ωB97M-V/C-PCM//B3LYP-D4 predicts that the aqueous reaction H14F2Si10 (SMILES F[Si]1(F)[SiH]2[SiH2][SiH]3[SiH2][SiH]([SiH2]2)[SiH2][SiH]1[SiH2]3) + H2O2 → H14F2OSi10 (SMILES F[Si]1(F)O[SiH]2[SiH2][SiH]3[SiH2][SiH]([SiH2]2)[SiH2][SiH]1[SiH2]3) + H2O (1 M undissociated species in pure water, implicit solvent only) (remark: checked against only a few measurements) has a G(products) − G(reactants) at 25 °C of -521.2 kJ/mol.
ωB97M-V/C-PCM//B3LYP-D4 gives the aqueous reaction with reactants SiF(NHSiH₃)₃ and H₂O₂ and products SiH₃(NH₂) and SiF(OOH)(NHSiH₃)₂ (1 M undissociated species in pure water, implicit solvent only) (remark: checked against only a few measurements) a G(products) − G(reactants) at 25 °C of -14.1 kJ/mol.
LC-ωPBE-D3(BJ)/SMD//B3LYP-D4 gives the aqueous reaction H3PO4 + Zr(OH)3(OSi(OH)3) → Zr(OH)3(OP(O)(OH)2) + Si(OH)4 (undissociated molecules at 1 mol/L in pure water, no explicit solvent) (remark: checked against only a few measurements) a G(products) − G(reactants) at 25 °C of -12.2 kJ/mol.
ωB97M-V/SMD//B3LYP-D4 predicts that the aqueous reaction with reactants SiF(OSiH₃)₃ and H₂O and products SiH₃(OH) and SiF(OH)(OSiH₃)₂ (1 M undissociated species in pure water, implicit solvent only) (remark: checked against only a few measurements) has a G(products) − G(reactants) at 25 °C of 5.2 kJ/mol and a ΔE_elec of reaction of 18.9 kJ/mol.
DLPNO-CCSD(T)/CBS//B3LYP-D4 plus ωB97M-V/SMD solvation gives the aqueous reaction CH6O6Si4 (SMILES C[Si]12O[SiH]3O[SiH](O[SiH](O3)O1)O2) + H2O → CH8O7Si4 (SMILES C[Si]1(O)O[SiH]2O[SiH](O)O[SiH](O2)O1) (1 M undissociated species in pure water, implicit solvent only) (remark: checked against only a few measurements) a G(products) − G(reactants) at 25 °C of -42.1 kJ/mol.
PBE0-D3(BJ)/SMD//B3LYP-D4 predicts that the aqueous reaction with reactants H₂O₂ and Hf(OH)₃(NH₂) and products NH₃ and Hf(OH)₃(OOH) (1 M undissociated species in pure water, implicit solvent only) (remark: checked against only a few measurements) has a G(products) − G(reactants) at 25 °C of -73.4 kJ/mol.
ωB97M-V/SMD//B3LYP-D4 gives the aqueous reaction with reactants NH₃ and GeH₂(SiH₃)₂ and products GeH₂(NH₂)(SiH₃) and SiH₄ (1 M undissociated species in pure water, implicit solvent only) (remark: checked against only a few measurements) a G(products) − G(reactants) at 25 °C of 24.3 kJ/mol and a ΔE_elec of reaction of 31.9 kJ/mol.
ωB97M-V/SMD//B3LYP-D4 predicts that the reaction of Ti(OH)₃(OTi(OH)₃) with NH₂OH in water to yield Ti(OH)₃(ONH₂) and Ti(OH)₄ (1 M undissociated species in pure water, implicit solvent only) (remark: checked against only a few measurements) has a G(products) − G(reactants) at 25 °C of -13.4 kJ/mol and a ΔE_elec of reaction of -4.7 kJ/mol.
PBE0-D3(BJ)/SMD//B3LYP-D4 gives the aqueous reaction H3PO4 + H6O10Si6 (SMILES O[Si]12O[SiH]3O[SiH]4O[SiH](O3)O[SiH](O[SiH](O4)O1)O2) → H9O14PSi6 (SMILES O=P(O)(O)O[Si]1(O)O[SiH]2O[SiH]3O[SiH](O)O[SiH](O3)O[SiH](O2)O1) (1 M undissociated species in pure water, implicit solvent only) (remark: checked against only a few measurements) a G(products) − G(reactants) at 25 °C of 17.5 kJ/mol.
r2SCAN-D4/SMD//B3LYP-D4 predicts that the reaction H₃PO₄ + Ti(OH)₃(OTi(OH)₃) → Ti(OH)₃(OP(O)(OH)₂) + Ti(OH)₄ in aqueous solution (1 M undissociated species in pure water, implicit solvent only) (remark: checked against only a few measurements) has a G(products) − G(reactants) at 25 °C of 2.4 kJ/mol.
ωB97M-V/SMD//B3LYP-D4 gives the aqueous reaction with reactants H₂O₂ and SiH₂(OH)(SiH₂F) and products H₂O and SiH₂(OH)(OSiH₂F) (1 M undissociated species in pure water, implicit solvent only) (remark: checked against only a few measurements) a G(products) − G(reactants) at 25 °C of -570.6 kJ/mol and a ΔE_elec of reaction of -589.7 kJ/mol.
DLPNO-CCSD(T)/CBS//B3LYP-D4 plus ωB97M-V/SMD solvation predicts that the aqueous reaction HF + Si(OH)3(OSiF(OSi(OH)3)2) → Si(OH)4 + Si(OH)3(OSiF2(OSi(OH)3)) (1 M undissociated species in pure water, implicit solvent only) (remark: checked against only a few measurements; the continuum hydrates HF too weakly) has a G(products) − G(reactants) at 25 °C of -14.7 kJ/mol.
ωB97M-V/SMD//B3LYP-D4 gives the aqueous reaction CH3COOH + Ga(OH)2(PH2)(H2O) → Ga(OH)2(OC(O)(CH3))(H2O) + PH3 (undissociated molecules at 1 mol/L in pure water, no explicit solvent) (remark: checked against only a few measurements) a G(products) − G(reactants) at 25 °C of -33.5 kJ/mol and a ΔE_elec of reaction of -32.6 kJ/mol.
DLPNO-CCSD(T)/CBS//B3LYP-D4 plus ωB97M-V/SMD solvation gives the reaction H₃PO₄ + Si(OH)₃(N(SiH₃)₂) → Si(OH)₃(OP(O)(OH)₂) + SiH₃(NHSiH₃) in aqueous solution (1 M undissociated species in pure water, implicit solvent only) (remark: checked against only a few measurements) a G(products) − G(reactants) at 25 °C of -33.6 kJ/mol.
ωB97M-V/C-PCM//B3LYP-D4 predicts that the aqueous reaction HF + H8O13Si8 (SMILES O[Si]12O[SiH]3O[SiH]4O[SiH]5O[SiH](O3)O[SiH](O[SiH](O5)O[SiH](O4)O1)O2) → H9FO13Si8 (SMILES O[SiH]1O[SiH]2O[SiH]3O[SiH](O1)O[SiH]1O[SiH](O3)O[SiH](O2)O[Si](O)(F)O1) (1 M undissociated species in pure water, implicit solvent only) (remark: checked against only a few measurements) has a G(products) − G(reactants) at 25 °C of -6.9 kJ/mol.
r2SCAN-D4/SMD//B3LYP-D4 gives the aqueous reaction HF + GeF(OH)2(OSiH3) → SiH3(OH) + GeF2(OH)2 (undissociated molecules at 1 mol/L in pure water, no explicit solvent) (remark: checked against only a few measurements; the continuum hydrates HF too weakly) a G(products) − G(reactants) at 25 °C of -21.1 kJ/mol.
ωB97M-V/C-PCM//B3LYP-D4 gives the aqueous reaction H2O + GeH(OH)(SiH3)2 → H2 + Ge(OH)2(SiH3)2 (undissociated molecules at 1 mol/L in pure water, no explicit solvent) (remark: checked against only a few measurements) a G(products) − G(reactants) at 25 °C of -20.6 kJ/mol.
ωB97M-V/C-PCM//B3LYP-D4 gives the aqueous reaction with reactants Cl₂ and Ge(OH)₂(SiH₃)₂ and products GeCl(OH)₂(SiH₃) and SiH₃Cl (1 M undissociated species in pure water, implicit solvent only) (remark: checked against only a few measurements) a G(products) − G(reactants) at 25 °C of -348.4 kJ/mol.
DLPNO-CCSD(T)/CBS//B3LYP-D4 plus ωB97M-V/SMD solvation gives the aqueous reaction with reactants SiHF₂(GeH₃) and H₂O and products SiHF₂(OH) and GeH₄ (1 M undissociated species in pure water, implicit solvent only) (remark: checked against only a few measurements) a G(products) − G(reactants) at 25 °C of -115.3 kJ/mol.
ωB97M-V/C-PCM//B3LYP-D4 gives the aqueous reaction with reactants HF and SiH(SiH₃)(OSiH₃)₂ and products SiF(SiH₃)(OSiH₃)₂ and H₂ (1 M undissociated species in pure water, implicit solvent only) (remark: checked against only a few measurements) a G(products) − G(reactants) at 25 °C of -131.8 kJ/mol.
PBE0-D3(BJ)/SMD//B3LYP-D4 predicts that the aqueous reaction HF + SiH3(NHSiH3) → SiH3F + SiH3(NH2) (undissociated molecules at 1 mol/L in pure water, no explicit solvent) (remark: checked against only a few measurements; the continuum hydrates HF too weakly) has a G(products) − G(reactants) at 25 °C of -56.7 kJ/mol.
r2SCAN-D4/SMD//B3LYP-D4 gives the aqueous reaction with reactants H₂O₂ and SiF₃(SiH₂OH) and products H₂O and SiF₃(OSiH₂OH) (1 M undissociated species in pure water, implicit solvent only) (remark: checked against only a few measurements) a G(products) − G(reactants) at 25 °C of -565.0 kJ/mol.
r2SCAN-D4/SMD//B3LYP-D4 gives the aqueous reaction H4F2O3Si3 (SMILES F[Si]1(F)O[SiH2]O[SiH2]O1) + H3PO4 → SiF2(OP(O)(OH)2)(OSiH2OSiH2OH) (1 M undissociated species in pure water, implicit solvent only) (remark: checked against only a few measurements) a G(products) − G(reactants) at 25 °C of 8.5 kJ/mol.
DLPNO-CCSD(T)/CBS//B3LYP-D4 plus ωB97M-V/SMD solvation gives the reaction H₃PO₄ + Ta(O)(OH)₂(OTa(O)(OH)₂) → Ta(O)(OH)₂(OP(O)(OH)₂) + Ta(O)(OH)₃ in aqueous solution (1 M undissociated species in pure water, implicit solvent only) (remark: checked against only a few measurements) a G(products) − G(reactants) at 25 °C of 5.4 kJ/mol.